1. AuGa₂Zn₂ (Ccc2), -0.5% equibiaxial strain in (010): DFT-PBE largest Zn–ligand distance in the first coordination shell 3.067 Å
2. zinc tantalate (C2/m), 15 GPa: DFT-PBEsol largest Zn–ligand distance in the first coordination shell 1.862 Å, dilatation ΔV/V -9.958 %
3. CdO₃Zn₂ (Imm2): DFT-PBE largest Zn–ligand distance in the first coordination shell 2.017 Å
4. Mg₃O₄Zn (Cmmm), uniaxial strain ∥ [100]: +1.5%: DFT-PBE largest Zn–ligand distance in the first coordination shell 2.183 Å, average transverse strain -0.336 %
5. MgO₃Zn₂ (Cm), +1.2% equibiaxial strain in (100): DFT-PBEsol largest Zn–ligand distance in the first coordination shell 1.996 Å, out-of-plane strain ε⊥ for the (100) orientation -1.379 %
6. CdO₄Zn₃ (Cm), 12 GPa: DFT-PBE largest Zn–ligand distance in the first coordination shell 1.993 Å, dilatation ΔV/V -8.450 %
7. CaNi₅SrZn₅ (Cmm2), uniaxial strain ∥ [100]: -1.5%: DFT-PBE largest Zn–ligand distance in the first coordination shell 2.627 Å, average transverse strain 0.395 %
8. CdMg₄O₆Zn (P2/m), 12 GPa: DFT-PBEsol largest Zn–ligand distance in the first coordination shell 2.177 Å, dilatation ΔV/V -6.328 %